Q: What does r2SCAN+U give for Fe4O9P2(100) surface (P21/c) (terminated by Fe over O, O, FeO2, FeO2P, P, O and FeO, from the bulk band edges)?
A: The ionization potential is 4.8 eV.

Task: estimate the r2SCAN meta-GGA result for a dilute P solute in Au3BaGe (P4/nmm) (remark: it replaces Au).
Answer: enthalpy of dissolution per solute atom at saturation 0.34 eV and misfit volume ΔV -4.5 Å³ per solute atom